{"formula": "orthorhombic YAl4", "sg": "Imma", "xc": "r2SCAN", "heat of formation [eV per atom]": -0.36}
{"formula": "cubic Y2Ni2O7", "sg": "Fd-3m", "xc": "r2SCAN", "compression modulus [GPa]": 207}
{"formula": "triclinic GdAgCd10O8S4", "sg": "P1", "xc": "r2SCAN", "remark": "the magnetic order is undecided", "magnetization M [Bohr magnetons per atom]": 0.29}
{"formula": "W2Ru4PdBeB2", "sg": "P4/mbm", "case": "no spin", "xc": "r2SCAN", "mass density [g/cm3]": 12.67, "cohesive energy of the solid [eV per atom]": 6.36, "density of states at the Fermi energy [per eV per atom]": 0.636}
{"formula": "tetragonal Lu5Sb2Te2", "sg": "I4/mmm", "xc": "r²SCAN+rVV10", "cell volume per atom [Å^3/atom]": 26.9}
{"formula": "orthorhombic VO2F", "sg": "P212121", "xc": "r²SCAN+rVV10", "cell volume per atom [Å^3/atom]": 11.7}
{"formula": "orthorhombic W4Ga", "sg": "Fmmm", "xc": "r2SCAN", "mass density [g/cm3]": 16.76, "cohesive energy of the solid [eV per atom]": 6.91, "density of states at the Fermi energy [per eV per atom]": 0.367}
{"formula": "KInS2", "sg": "R-3m", "xc": "r2SCAN", "mass density [g/cm3]": 3.78, "cohesive energy of the solid [eV per atom]": 3.41}